Relaxed structures from a DFT study of these cases:
- (cyclopentadienyl)tris(dimethylamido)hafnium adsorbed on α-cristobalite SiO2(101) with 4.9 NH2 per nm²
- the reaction N-H* + HfCp(NMe2)3 → N-Hf(C5H5)(NMe2)2* + HNMe2 (HfCp(NMe2)3 = (cyclopentadienyl)tris(dimethylamido)hafnium) on α-cristobalite SiO2(101) with 4.9 NH2 per nm²
- the reaction N-H* + HfCp(NMe2)3 → N-Hf(NMe2)3* + CpH (HfCp(NMe2)3 = (cyclopentadienyl)tris(dimethylamido)hafnium) on α-cristobalite SiO2(101) with 4.9 NH2 per nm²

They can include metastable forms and reference structures, such as a clean host or a free molecule. Learned potentials proposed many of the starting structures, and made any amorphous part.

A slab (C11H47HfN11O56Si32), relaxed in r2SCAN+rVV10 with the first 40 atoms held:
158
Lattice="12.8567 0 0 -2.0524 12.6918 0 0 0 30" pbc="T T F"
H 7.08 2.814 6
H 3.353 5.987 6
H -0.375 9.16 6
H 8.755 12.333 6
H 1.73 0.184 6.474
H 10.859 3.357 6.474
H 7.132 6.53 6.474
H 3.405 9.703 6.474
O 5.86 1.102 7.332
O 2.133 4.275 7.332
O 11.262 7.448 7.332
O 7.535 10.621 7.332
Si 6.589 2.542 7.355
Si 2.862 5.715 7.355
Si -0.866 8.888 7.355
Si 8.264 12.061 7.355
Si 2.254 0.294 7.843
O 9.266 0.518 7.774
Si 11.383 3.467 7.843
O 5.539 3.691 7.774
Si 7.656 6.64 7.843
O 1.812 6.864 7.774
Si 3.929 9.813 7.843
O 10.942 10.037 7.774
O 0 2.816 7.898
O 9.129 5.989 7.898
O 5.402 9.162 7.898
O 1.675 12.335 7.898
Si 5.232 0.017 8.345
O 2.383 1.84 8.29
Si 1.505 3.19 8.345
O 11.512 5.013 8.29
Si 10.634 6.363 8.345
O 7.785 8.186 8.29
Si 6.907 9.536 8.345
O 4.058 11.358 8.29
O 7.806 2.577 8.414
O 4.078 5.75 8.414
O 0.351 8.923 8.414
O 9.48 12.096 8.414
Si 9.105 1.721 8.85
O 10.41 2.673 8.866
Si 5.376 4.892 8.853
O 6.681 5.846 8.866
Si 1.649 8.065 8.852
O 2.953 9.019 8.865
Si 10.777 11.238 8.851
O -0.774 12.191 8.866
O 5.255 0.654 9.827
O 1.535 3.825 9.824
O 10.664 7.003 9.823
O 6.951 10.169 9.823
O 8.907 1.161 10.353
O 5.174 4.326 10.353
O 1.447 7.496 10.352
O 10.567 10.673 10.351
Si 4.657 0.411 11.302
O 0.163 2.172 11.334
Si 0.936 3.594 11.298
O 9.304 5.33 11.318
Si 10.064 6.759 11.295
O 5.56 8.516 11.321
Si 6.337 9.935 11.291
O 1.829 11.684 11.322
O -0.093 4.788 11.643
O 9.03 7.95 11.648
O 5.309 11.136 11.61
O 3.626 1.6 11.671
Si 9.463 1.322 11.861
Si 5.741 4.498 11.86
Si 2.009 7.663 11.861
Si -1.723 10.835 11.857
O 10.939 0.687 11.999
O 7.214 3.855 11.984
O 3.484 7.025 11.987
O -0.251 10.189 11.973
O 9.558 2.867 12.336
O 5.849 6.05 12.3
O 2.113 9.215 12.302
O -1.61 12.386 12.303
O 5.856 0.431 12.386
Si 12.465 1.081 12.394
O 2.141 3.627 12.373
Si 8.731 4.265 12.398
O 11.264 6.791 12.376
Si 5.006 7.43 12.388
O 7.531 9.961 12.38
Si 1.268 10.595 12.381
Si 3.441 2.754 12.799
Si -0.292 5.917 12.795
Si 8.835 9.087 12.794
Si 5.108 12.241 12.784
O 8.467 0.512 12.853
O 4.748 3.708 12.868
O 1.017 6.871 12.87
O 10.14 10.047 12.867
N 8.943 4.96 13.94
N 5.23 8.094 13.945
N 1.478 11.255 13.94
N -0.151 1.732 13.955
H 8.799 5.963 14.032
H -0.347 2.72 14.097
H 5.036 9.085 14.072
H 1.315 12.248 14.078
N 3.208 2.038 14.336
N -0.55 5.175 14.31
N 8.592 8.35 14.313
N 4.873 11.484 14.287
H 2.228 1.86 14.543
H 11.327 5.08 14.563
H 7.617 8.214 14.562
H 3.906 11.369 14.571
H 8.54 1.906 14.727
H 8.544 4.48 14.736
H 4.888 7.569 14.737
H 1.133 10.734 14.733
H 7.972 11.778 14.746
H 12.394 1.195 14.751
H 5.919 1.653 15.023
H 3.64 2.511 15.116
H 0.001 5.484 15.095
H 9.125 8.681 15.102
H 5.47 11.732 15.07
H 10.217 0.704 15.433
C 7.982 2.236 15.588
C 6.586 2.097 15.748
C 8.088 12.339 15.686
H 6.8 10.057 16.064
H 9.044 12.022 16.134
H 4.728 0.244 16.298
N 6.99 12.1 16.601
C 8.501 2.861 16.748
H 2.426 11.246 16.733
H 9.54 3.092 16.938
C 6.237 2.632 17.012
C 6.94 10.687 16.954
C 2.659 12.243 17.138
H 5.247 2.656 17.443
H 7.874 10.368 17.443
Hf 7.684 0.626 17.543
C 7.419 3.108 17.631
H 6.117 10.479 17.642
H 1.821 12.52 17.798
N 3.917 12.228 17.855
H 3.682 10.235 18.54
H 7.489 3.563 18.608
C 3.844 11.252 18.93
H 8.317 12.497 18.995
N 8.477 0.586 19.42
H 4.762 11.248 19.519
H 3.005 11.47 19.609
C 9.814 0.227 19.833
H 10.375 1.096 20.213
H 6.696 1.393 20.198
C 7.712 1.139 20.518
H 7.743 12.173 20.643
H 8.173 2.05 20.93
H 7.62 0.419 21.345

A slab (C11H47HfN11O56Si32), relaxed in r2SCAN+rVV10 with the first 40 atoms held:
158
Lattice="12.8567 0 0 -2.0524 12.6918 0 0 0 30" pbc="T T F"
H 7.08 2.814 6
H 3.353 5.987 6
H -0.375 9.16 6
H 8.755 12.333 6
H 1.73 0.184 6.474
H 10.859 3.357 6.474
H 7.132 6.53 6.474
H 3.405 9.703 6.474
O 5.86 1.102 7.332
O 2.133 4.275 7.332
O 11.262 7.448 7.332
O 7.535 10.621 7.332
Si 6.589 2.542 7.355
Si 2.862 5.715 7.355
Si -0.866 8.888 7.355
Si 8.264 12.061 7.355
Si 2.254 0.294 7.843
O 9.266 0.518 7.774
Si 11.383 3.467 7.843
O 5.539 3.691 7.774
Si 7.656 6.64 7.843
O 1.812 6.864 7.774
Si 3.929 9.813 7.843
O 10.942 10.037 7.774
O 0 2.816 7.898
O 9.129 5.989 7.898
O 5.402 9.162 7.898
O 1.675 12.335 7.898
Si 5.232 0.017 8.345
O 2.383 1.84 8.29
Si 1.505 3.19 8.345
O 11.512 5.013 8.29
Si 10.634 6.363 8.345
O 7.785 8.186 8.29
Si 6.907 9.536 8.345
O 4.058 11.358 8.29
O 7.806 2.577 8.414
O 4.078 5.75 8.414
O 0.351 8.923 8.414
O 9.48 12.096 8.414
Si 9.104 1.721 8.85
O 10.409 2.673 8.866
Si 5.376 4.892 8.854
O 6.68 5.846 8.865
Si 1.648 8.065 8.853
O 2.953 9.018 8.865
Si 10.778 11.238 8.852
O -0.774 12.191 8.866
O 5.261 0.65 9.828
O 1.532 3.825 9.825
O 10.673 7.008 9.819
O 6.947 10.168 9.824
O 8.905 1.158 10.352
O 5.174 4.33 10.356
O 1.443 7.499 10.353
O 10.569 10.68 10.355
Si 4.656 0.421 11.301
O 0.152 2.177 11.338
Si 0.93 3.597 11.299
O 9.285 5.345 11.296
Si 10.058 6.766 11.285
O 5.541 8.529 11.325
Si 6.329 9.942 11.291
O 1.824 11.696 11.333
O 3.633 1.621 11.648
O -0.097 4.794 11.641
O 9.03 7.964 11.624
O 5.316 11.155 11.613
Si 9.455 1.337 11.86
Si 5.736 4.506 11.865
Si 1.997 7.67 11.864
Si -1.73 10.842 11.865
O 10.929 0.697 12.014
O 7.208 3.866 11.997
O 3.471 7.029 11.996
O -0.256 10.201 11.988
O 9.561 2.888 12.311
O 5.837 6.06 12.303
O 2.105 9.223 12.303
O -1.624 12.393 12.318
O 5.852 0.443 12.39
Si 12.456 1.09 12.402
O 2.134 3.629 12.374
Si 8.731 4.282 12.39
O 11.251 6.792 12.374
Si 4.992 7.44 12.391
O 7.523 9.956 12.381
Si 1.265 10.605 12.392
Si 3.436 2.757 12.794
Si -0.304 5.92 12.794
Si 8.831 9.082 12.786
Si 5.108 12.258 12.787
O 8.459 0.54 12.862
O 4.744 3.712 12.875
O 1.001 6.881 12.872
O 10.131 10.049 12.87
N 8.965 4.989 13.92
N 5.215 8.109 13.947
N -0.16 1.75 13.959
H 8.808 5.989 14.017
N 1.478 11.261 13.953
H -0.358 2.737 14.109
H 5.023 9.102 14.063
H 1.319 12.256 14.085
N 3.186 2.018 14.314
N -0.562 5.172 14.307
N 8.585 8.321 14.293
N 4.873 11.501 14.289
H 2.206 1.887 14.543
H 7.608 8.205 14.546
H 11.313 5.071 14.553
H 7.866 11.246 14.641
H 3.907 11.4 14.58
H 8.626 4.497 14.735
H 4.859 7.595 14.74
H 1.116 10.745 14.741
H 12.442 1.206 14.769
H 9.63 1.817 14.804
H 6.976 2.03 14.753
H 3.689 2.387 15.107
H -0.022 5.491 15.096
H 9.128 8.631 15.083
H 5.483 11.728 15.068
H 10.586 0.073 15.237
C 8.199 11.776 15.543
C 9.023 2.209 15.602
C 7.614 2.33 15.573
H 9.068 11.228 15.938
H 5.356 0.867 15.973
H 6.425 9.902 16.15
N 7.146 11.864 16.535
H 2.54 12.078 16.527
C 9.488 2.732 16.83
C 7.205 2.923 16.791
C 5.079 0.312 16.868
C 6.783 10.525 16.983
H 6.188 3.137 17.085
H 10.517 2.772 17.157
H 4.313 0.889 17.414
H 7.648 10.013 17.431
Hf 8.163 0.68 17.459
C 8.363 3.172 17.57
N 6.228 0.025 17.7
H 5.993 10.56 17.739
H 3.383 10.898 18.445
H 8.384 3.607 18.558
C 3.776 11.862 18.804
H 8.501 11.96 18.954
N 8.873 0.447 19.355
H 2.978 12.328 19.403
H 4.618 11.659 19.467
C 8.037 12.489 19.788
H 7.303 1.627 20.111
H 10.821 0.518 20.185
C 8.238 1.163 20.441
H 7.839 11.761 20.589
H 8.883 1.957 20.85
H 7.987 0.488 21.273

A slab (C11H47HfN11O56Si32), relaxed in r2SCAN+rVV10 with the first 40 atoms held:
158
Lattice="12.8567 0 0 -2.0524 12.6918 0 0 0 30" pbc="T T F"
H 7.08 2.814 6
H 3.353 5.987 6
H -0.375 9.16 6
H 8.755 12.333 6
H 1.73 0.184 6.474
H 10.859 3.357 6.474
H 7.132 6.53 6.474
H 3.405 9.703 6.474
O 5.86 1.102 7.332
O 2.133 4.275 7.332
O 11.262 7.448 7.332
O 7.535 10.621 7.332
Si 6.589 2.542 7.355
Si 2.862 5.715 7.355
Si -0.866 8.888 7.355
Si 8.264 12.061 7.355
Si 2.254 0.294 7.843
O 9.266 0.518 7.774
Si 11.383 3.467 7.843
O 5.539 3.691 7.774
Si 7.656 6.64 7.843
O 1.812 6.864 7.774
Si 3.929 9.813 7.843
O 10.942 10.037 7.774
O 0 2.816 7.898
O 9.129 5.989 7.898
O 5.402 9.162 7.898
O 1.675 12.335 7.898
Si 5.232 0.017 8.345
O 2.383 1.84 8.29
Si 1.505 3.19 8.345
O 11.512 5.013 8.29
Si 10.634 6.363 8.345
O 7.785 8.186 8.29
Si 6.907 9.536 8.345
O 4.058 11.358 8.29
O 7.806 2.577 8.414
O 4.078 5.75 8.414
O 0.351 8.923 8.414
O 9.48 12.096 8.414
Si 9.104 1.72 8.852
O 10.408 2.673 8.866
Si 5.376 4.892 8.853
O 6.681 5.846 8.866
Si 1.649 8.066 8.853
O 2.954 9.019 8.865
Si 10.777 11.238 8.851
O -0.774 12.191 8.866
O 5.261 0.651 9.827
O 1.533 3.836 9.818
O 10.655 6.997 9.828
O 6.959 10.164 9.823
O 10.568 10.669 10.349
O 8.903 1.163 10.356
O 5.173 4.327 10.353
O 1.448 7.51 10.357
Si 4.648 0.44 11.3
O 0.123 2.203 11.312
Si 0.913 3.616 11.285
O 9.251 5.374 11.345
Si 10.044 6.786 11.302
O 5.536 8.554 11.342
Si 6.329 9.963 11.287
O 1.807 11.717 11.339
O 3.637 1.652 11.63
O -0.103 4.825 11.618
O 9.033 7.999 11.64
O 5.322 11.195 11.56
Si 9.447 1.343 11.868
Si 5.716 4.511 11.867
Si 1.998 7.687 11.869
Si -1.733 10.858 11.856
O 10.92 0.702 12.021
O 7.186 3.861 12.018
O 3.471 7.048 12.011
O -0.263 10.21 11.996
O 9.553 2.897 12.309
O 5.835 6.069 12.287
O 2.104 9.243 12.307
O -1.617 12.416 12.271
O 5.842 0.452 12.392
Si 12.454 1.106 12.38
O 2.107 3.637 12.371
Si 8.707 4.278 12.404
O 11.239 6.802 12.39
Si 4.996 7.451 12.4
O 7.513 9.992 12.386
Si 1.257 10.621 12.394
Si 3.411 2.77 12.793
Si -0.306 5.935 12.788
Si 8.822 9.124 12.797
Si 5.104 12.264 12.764
O 8.441 0.56 12.873
O 4.713 3.735 12.875
O 0.995 6.901 12.871
O 10.123 10.089 12.875
N -0.139 1.754 13.937
N 8.929 4.933 13.967
N 5.234 8.099 13.962
N 1.468 11.282 13.96
H -0.349 2.74 14.078
H 8.745 5.926 14.089
H 5.076 9.098 14.083
H 1.245 12.269 14.072
N 4.857 11.41 14.216
N 3.128 2.021 14.294
N -0.552 5.173 14.294
N 8.572 8.381 14.312
H 3.876 11.244 14.423
H 2.147 1.936 14.54
H 11.334 5.085 14.576
H 7.597 8.272 14.573
H 8.039 12.391 14.626
H 12.377 1.218 14.722
H 1.092 10.759 14.738
H 8.558 4.417 14.752
H 4.869 7.587 14.752
H 9.942 2.145 14.929
H 6.926 2.363 14.963
H 3.701 2.264 15.088
H 0.042 5.419 15.07
H 9.137 8.67 15.095
H 5.355 11.654 15.061
H 5.182 0.447 15.548
C 8.008 12.282 15.719
C 6.487 2.195 15.937
H 7.539 11.321 15.939
C 9.944 1.955 16.012
H 9.049 12.232 16.08
N 9.342 0.681 16.349
C 5.566 1.171 16.251
H 10.991 2.005 16.354
H 9.421 2.781 16.503
H 4.029 9.833 16.493
H 3.082 11.293 16.805
C 6.742 2.922 17.125
H 7.405 3.769 17.231
C 3.843 10.636 17.224
H 6.318 9.669 17.341
Hf 7.695 0.63 17.543
N 5.055 11.361 17.53
C 5.23 1.281 17.625
H 3.425 10.158 18.123
C 6.051 10.446 18.073
H 4.556 0.634 18.167
C 5.959 2.36 18.166
H 6.966 10.978 18.347
H 10.509 1.299 18.801
H 5.679 9.937 18.975
H 5.943 2.694 19.193
N 8.557 0.824 19.39
C 9.917 1.189 19.711
H 6.744 0.34 20.342
H 10.402 0.423 20.337
H 9.971 2.136 20.271
C 7.762 0.657 20.587
H 7.69 1.587 21.175
H 6.138 12.58 21.249

A slab (C11H47HfN11O56Si32), relaxed in r2SCAN+rVV10 with the first 40 atoms held:
158
Lattice="12.8567 0 0 -2.0524 12.6918 0 0 0 30" pbc="T T F"
H 7.08 2.814 6
H 3.353 5.987 6
H -0.375 9.16 6
H 8.755 12.333 6
H 1.73 0.184 6.474
H 10.859 3.357 6.474
H 7.132 6.53 6.474
H 3.405 9.703 6.474
O 5.86 1.102 7.332
O 2.133 4.275 7.332
O 11.262 7.448 7.332
O 7.535 10.621 7.332
Si 6.589 2.542 7.355
Si 2.862 5.715 7.355
Si -0.866 8.888 7.355
Si 8.264 12.061 7.355
Si 2.254 0.294 7.843
O 9.266 0.518 7.774
Si 11.383 3.467 7.843
O 5.539 3.691 7.774
Si 7.656 6.64 7.843
O 1.812 6.864 7.774
Si 3.929 9.813 7.843
O 10.942 10.037 7.774
O 0 2.816 7.898
O 9.129 5.989 7.898
O 5.402 9.162 7.898
O 1.675 12.335 7.898
Si 5.232 0.017 8.345
O 2.383 1.84 8.29
Si 1.505 3.19 8.345
O 11.512 5.013 8.29
Si 10.634 6.363 8.345
O 7.785 8.186 8.29
Si 6.907 9.536 8.345
O 4.058 11.358 8.29
O 7.806 2.577 8.414
O 4.078 5.75 8.414
O 0.351 8.923 8.414
O 9.48 12.096 8.414
Si 5.377 4.894 8.848
Si 9.104 1.719 8.851
O 10.409 2.672 8.865
O 6.68 5.848 8.865
Si 1.65 8.066 8.852
O 2.954 9.02 8.865
Si 10.778 11.239 8.852
O -0.773 12.191 8.866
O 5.263 0.653 9.823
O 1.541 3.822 9.827
O 10.665 7.003 9.823
O 6.926 10.162 9.83
O 5.178 4.322 10.346
O 8.9 1.154 10.351
O 1.459 7.505 10.356
O 10.57 10.678 10.353
Si 4.655 0.426 11.293
O 0.148 2.179 11.327
Si 0.924 3.598 11.295
O 9.264 5.36 11.315
Si 10.051 6.774 11.292
Si 6.319 9.945 11.305
O 1.834 11.693 11.334
O 5.518 8.539 11.351
O 3.623 1.622 11.626
O -0.094 4.804 11.624
O 9.033 7.978 11.634
O 5.311 11.161 11.642
Si 9.464 1.335 11.857
Si 5.735 4.498 11.853
Si 1.998 7.672 11.872
Si -1.729 10.849 11.863
O 10.932 0.684 11.99
O 7.206 3.855 12.002
O 3.468 7.027 12.037
O -0.254 10.206 11.985
O 9.579 2.89 12.285
O 5.839 6.051 12.29
O 2.104 9.224 12.323
O -1.616 12.4 12.307
O 5.852 0.467 12.377
Si 12.452 1.092 12.394
O 2.115 3.615 12.391
Si 8.731 4.267 12.384
O 11.241 6.786 12.382
Si 4.999 7.432 12.415
O 7.521 9.965 12.385
Si 1.265 10.608 12.393
Si 3.425 2.746 12.782
O 4.73 3.706 12.847
Si -0.311 5.914 12.795
Si 8.829 9.098 12.794
Si 5.109 12.292 12.79
O 8.463 0.561 12.871
O 0.989 6.884 12.864
O 10.134 10.059 12.871
N 8.968 4.927 13.941
N -0.188 1.759 13.95
N 5.26 8.066 13.974
N 1.472 11.277 13.953
H -0.373 2.753 14.07
H 8.786 5.92 14.071
H 5.026 9.041 14.141
H 1.267 12.268 14.064
N 3.19 2.018 14.304
N -0.571 5.154 14.294
N 8.578 8.349 14.308
N 4.852 11.562 14.31
H 2.233 1.958 14.631
H 11.31 5.065 14.559
H 2.887 5.684 14.603
H 7.603 8.263 14.576
H 3.872 11.457 14.554
H 12.306 1.245 14.74
H 8.624 4.408 14.736
H 1.097 10.765 14.738
H 5.056 7.511 14.796
H 6.378 5.343 14.93
H 3.853 2.166 15.046
H 4.75 4.709 15.133
H 0.017 5.393 15.079
H 9.155 8.623 15.088
H 5.385 11.896 15.097
H 1.698 7.911 15.429
C 2.45 5.833 15.579
C 5.68 4.906 15.658
H 6.105 3.935 15.964
C 1.801 7.009 16.013
H 5.628 9.822 16.342
H 3.198 10.325 16.254
H 2.783 3.881 16.6
C 2.375 4.88 16.626
N 5.483 5.774 16.8
H 7.503 6.426 16.875
C 3.132 9.815 17.226
C 1.33 6.791 17.329
H 6.193 8.487 17.349
N 4.097 8.744 17.337
C 5.447 9.281 17.282
H 2.113 9.445 17.342
C 6.747 5.929 17.504
Hf 3.825 6.731 17.548
C 1.681 5.47 17.709
H 7.16 4.949 17.789
H 0.799 7.501 17.947
H 3.297 10.577 18.004
H 5.63 9.983 18.11
H 6.623 6.513 18.418
H 1.466 5.005 18.659
H 4.284 4.459 19.348
N 4.166 6.55 19.553
C 4.282 5.226 20.129
H 4.113 8.562 20.12
C 4.177 7.572 20.574
H 5.218 5.114 20.698
H 3.454 4.999 20.82
H 5.1 7.529 21.174
H 3.336 7.463 21.278

A slab (C11H47HfN11O56Si32), relaxed in r2SCAN+rVV10 with the first 40 atoms held:
158
Lattice="12.8567 0 0 -2.0524 12.6918 0 0 0 30" pbc="T T F"
H 7.08 2.814 6
H 3.353 5.987 6
H -0.375 9.16 6
H 8.755 12.333 6
H 1.73 0.184 6.474
H 10.859 3.357 6.474
H 7.132 6.53 6.474
H 3.405 9.703 6.474
O 5.86 1.102 7.332
O 2.133 4.275 7.332
O 11.262 7.448 7.332
O 7.535 10.621 7.332
Si 6.589 2.542 7.355
Si 2.862 5.715 7.355
Si -0.866 8.888 7.355
Si 8.264 12.061 7.355
Si 2.254 0.294 7.843
O 9.266 0.518 7.774
Si 11.383 3.467 7.843
O 5.539 3.691 7.774
Si 7.656 6.64 7.843
O 1.812 6.864 7.774
Si 3.929 9.813 7.843
O 10.942 10.037 7.774
O 0 2.816 7.898
O 9.129 5.989 7.898
O 5.402 9.162 7.898
O 1.675 12.335 7.898
Si 5.232 0.017 8.345
O 2.383 1.84 8.29
Si 1.505 3.19 8.345
O 11.512 5.013 8.29
Si 10.634 6.363 8.345
O 7.785 8.186 8.29
Si 6.907 9.536 8.345
O 4.058 11.358 8.29
O 7.806 2.577 8.414
O 4.078 5.75 8.414
O 0.351 8.923 8.414
O 9.48 12.096 8.414
Si 9.103 1.719 8.852
O 10.408 2.672 8.866
Si 5.376 4.892 8.852
O 6.681 5.846 8.866
Si 1.649 8.066 8.853
O 2.955 9.018 8.866
Si 10.779 11.24 8.851
O -0.772 12.192 8.866
O 5.26 0.647 9.828
O 1.555 3.829 9.82
O 10.655 7.002 9.825
O 6.945 10.165 9.828
O 8.891 1.152 10.35
O 5.172 4.326 10.352
O 1.443 7.509 10.356
O 10.58 10.684 10.356
Si 4.667 0.396 11.303
O 0.173 2.14 11.28
Si 0.937 3.566 11.279
O 9.283 5.336 11.323
Si 10.063 6.753 11.3
O 5.57 8.503 11.327
Si 6.341 9.925 11.3
O 1.856 11.657 11.329
O -0.106 4.751 11.613
O 5.313 11.121 11.645
O 3.633 1.581 11.667
O 9.045 7.947 11.679
Si 9.465 1.313 11.855
Si 5.733 4.485 11.86
Si 2.005 7.651 11.867
Si -1.715 10.852 11.863
O 10.94 0.672 11.958
O 7.208 3.844 11.984
O 3.485 7.022 11.978
O -0.246 10.205 12
O 9.572 2.865 12.302
O 5.84 6.035 12.315
O -1.614 12.395 12.337
O 5.869 0.43 12.383
Si 12.454 1.092 12.376
O 2.127 3.595 12.372
Si 8.729 4.246 12.385
O 11.274 6.76 12.37
Si 5.004 7.421 12.392
O 2.091 9.193 12.354
O 7.533 9.947 12.39
Si 1.279 10.595 12.411
Si 3.431 2.732 12.796
Si -0.288 5.87 12.774
Si 8.842 9.091 12.815
Si 5.122 12.252 12.796
O 8.48 0.517 12.867
O 4.741 3.686 12.862
O 1.026 6.816 12.854
O 10.145 10.055 12.866
N -0.208 1.811 13.905
N 8.951 4.907 13.945
N 1.499 11.297 13.948
H -0.395 2.806 14.007
N 5.213 8.087 13.95
H 1.355 12.3 14.034
H 8.743 5.893 14.077
H 5.035 9.082 14.071
N 3.158 2.023 14.328
N -0.546 5.103 14.277
N 4.873 11.51 14.313
N 8.608 8.396 14.354
H 11.331 5.016 14.531
H 2.181 2.027 14.602
H 11.355 7.974 14.618
H 7.642 8.292 14.642
H 3.897 11.402 14.57
H 12.342 1.307 14.725
H 8.616 4.377 14.736
H 4.844 7.575 14.738
H -0.691 9.529 14.762
H 1.171 10.835 14.789
H 0.223 8.034 14.999
H 10.334 11.105 14.988
H 3.754 2.298 15.094
H 0 5.408 15.067
H 9.21 8.65 15.122
H 5.429 11.809 15.098
C -0.744 8.523 15.19
H 1.53 0.102 15.54
C 10.522 11.573 15.944
H 2.685 9.656 16.141
C -1.282 12.472 16.237
H 2.55 12.068 16.359
H 10.78 6.723 16.633
N -1.049 8.571 16.61
H 1.54 8.63 17.029
H -0.363 6.622 17.054
C 2.093 9.57 17.066
C 9.766 11.391 17.129
C 11.593 7.252 17.153
N 1.186 10.7 17.227
H 8.898 10.755 17.229
C 1.949 11.932 17.271
H 3.349 0.106 17.37
C 0.656 0.161 17.596
Hf -0.815 10.356 17.552
H 2.808 9.511 17.901
H 1.309 0.835 18.131
H 2.647 11.937 18.121
C 10.343 12.184 18.147
H 11.348 7.31 18.214
H 10.004 12.254 19.169
H 9.857 9.621 19.536
N -0.9 9.76 19.498
H 1.169 9.776 19.843
C 10.718 9.511 20.201
C 0.238 9.578 20.375
H 10.688 8.49 20.608
H 0.28 8.55 20.768
H 10.578 10.2 21.05
H 0.193 10.253 21.243

A slab (C11H47HfN11O56Si32), relaxed in r2SCAN+rVV10 with the first 40 atoms held:
158
Lattice="12.8567 0 0 -2.0524 12.6918 0 0 0 30" pbc="T T F"
H 7.08 2.814 6
H 3.353 5.987 6
H -0.375 9.16 6
H 8.755 12.333 6
H 1.73 0.184 6.474
H 10.859 3.357 6.474
H 7.132 6.53 6.474
H 3.405 9.703 6.474
O 5.86 1.102 7.332
O 2.133 4.275 7.332
O 11.262 7.448 7.332
O 7.535 10.621 7.332
Si 6.589 2.542 7.355
Si 2.862 5.715 7.355
Si -0.866 8.888 7.355
Si 8.264 12.061 7.355
Si 2.254 0.294 7.843
O 9.266 0.518 7.774
Si 11.383 3.467 7.843
O 5.539 3.691 7.774
Si 7.656 6.64 7.843
O 1.812 6.864 7.774
Si 3.929 9.813 7.843
O 10.942 10.037 7.774
O 0 2.816 7.898
O 9.129 5.989 7.898
O 5.402 9.162 7.898
O 1.675 12.335 7.898
Si 5.232 0.017 8.345
O 2.383 1.84 8.29
Si 1.505 3.19 8.345
O 11.512 5.013 8.29
Si 10.634 6.363 8.345
O 7.785 8.186 8.29
Si 6.907 9.536 8.345
O 4.058 11.358 8.29
O 7.806 2.577 8.414
O 4.078 5.75 8.414
O 0.351 8.923 8.414
O 9.48 12.096 8.414
Si 9.105 1.72 8.852
O 10.408 2.675 8.866
Si 5.375 4.893 8.853
O 6.681 5.845 8.866
Si 1.648 8.065 8.852
O 2.954 9.018 8.866
Si 10.778 11.238 8.851
O -0.774 12.191 8.866
O 5.256 0.658 9.822
O 1.54 3.842 9.816
O 10.663 6.991 9.829
O 6.95 10.168 9.825
O 10.572 10.669 10.349
O 8.916 1.155 10.357
O 5.166 4.332 10.355
O 1.44 7.505 10.354
Si 4.659 0.428 11.298
O 0.153 2.184 11.294
Si 0.928 3.606 11.283
O 9.28 5.349 11.349
Si 10.059 6.768 11.303
O 5.558 8.522 11.327
Si 6.335 9.941 11.294
O 1.834 11.697 11.335
O 3.632 1.622 11.65
O -0.099 4.802 11.629
O 9.042 7.976 11.64
O 5.313 11.146 11.616
Si 9.465 1.323 11.868
Si 5.718 4.504 11.866
Si 2.002 7.674 11.862
Si -1.719 10.849 11.855
O 10.947 0.709 12.029
O 7.19 3.856 11.995
O 3.476 7.031 11.981
O -0.248 10.202 11.984
O 9.539 2.875 12.328
O 5.835 6.055 12.31
O 2.111 9.225 12.309
O -1.603 12.404 12.279
O 5.869 0.456 12.368
Si 12.485 1.105 12.384
O 2.124 3.63 12.367
Si 8.706 4.265 12.405
O 11.253 6.79 12.392
Si 4.994 7.438 12.389
O 7.527 9.967 12.388
Si 1.271 10.609 12.392
Si 3.42 2.755 12.798
Si -0.294 5.92 12.794
Si 8.839 9.103 12.794
Si 5.106 12.255 12.787
O 8.477 0.512 12.869
O 4.723 3.718 12.875
O 1.01 6.881 12.87
O 10.14 10.069 12.869
N -0.076 1.774 13.925
N 5.2 8.11 13.947
H -0.27 2.766 14.044
N 8.904 4.923 13.971
N 1.482 11.271 13.953
H 8.77 5.927 14.069
H 5 9.103 14.055
H 1.297 12.263 14.079
N 3.152 2.016 14.312
N -0.538 5.166 14.302
N 8.593 8.363 14.311
N 4.818 11.49 14.277
H 2.165 1.886 14.523
H 3.829 11.403 14.497
H 11.351 5.039 14.578
H 7.624 8.275 14.596
H 12.409 1.273 14.721
H 7.49 2.121 14.69
H 9.57 2.122 14.702
H 8.44 4.449 14.735
H 4.829 7.598 14.735
H 1.12 10.753 14.74
H 5.806 1.689 14.885
H 8.135 12.227 14.949
H 3.653 2.37 15.113
H 0.044 5.418 15.084
H 9.19 8.611 15.084
H 5.348 11.735 15.107
C 6.63 2.252 15.345
H 6.338 3.315 15.33
C 9.995 1.658 15.576
C 10.343 0.295 15.703
H 6.156 9.667 16.133
H 7.688 10.431 16.556
N 6.902 1.792 16.695
C 10.354 2.32 16.775
C 6.685 10.22 16.922
H 4.061 10.639 16.852
C 10.926 0.116 16.985
H 10.21 3.371 16.981
H 4.859 1.428 17.137
N 5.984 11.437 17.271
Hf 8.514 0.734 17.414
H 9.233 11.878 17.399
C 5.72 2.005 17.513
H 5.422 3.066 17.509
C 10.937 1.368 17.645
C 4.619 11.124 17.668
H 6.771 9.547 17.79
H 4.072 12.025 17.955
H 5.897 1.709 18.548
H 4.603 10.438 18.528
H 11.3 1.556 18.643
H 8.315 3.087 19.111
N 8.284 1.007 19.42
C 8.349 2.36 19.93
H 6.219 11.713 20.077
C 8.313 0.032 20.485
H 9.269 2.545 20.508
H 7.499 2.582 20.593
H 9.228 0.115 21.094
H 7.461 0.161 21.17
